Computed values

Crystal	Symmetry	System	Theory	Remark	Result
zircon-type ZrSiO$_4$	-	hydrogen substituting for oxygen ($\mathrm{H_{O}}$), 1 out of 24	GGA-PBEsol	-	net magnetic moment of the simulation cell (spin only) 1 μ_B; largest single-site spin moment (m$_{max}$) 0.195 μ_B
defect chalcopyrite manganese thiogallate	-	lead substituting for gallium ($\mathrm{Pb_{Ga}}$) (site 1 of 2), 1 out of 10	r2SCAN meta-GGA	-	net magnetic moment of the simulation cell (spin only) 24 μ_B; largest single-site spin moment (m$_{max}$) 4.381 μ_B
ε-Fe$_5$Al$_8$	-	antimony substituting for aluminum ($\mathrm{Sb_{Al}}$) (12-fold site), 1 out of 16	r2SCAN meta-GGA	doubtful	net magnetic moment of the simulation cell (spin only) 17.39 μ_B
NaMoTl2F6	Fm-3m	Ge substituting for Tl, 1 in 8	optB88-vdW	doubtful: the moment doesn't fit the electron count, so bands are partly filled on this k-mesh	net magnetic moment of the simulation cell (spin only) 11.89 μ_B; largest single-site spin moment (m$_{max}$) 2.364 μ_B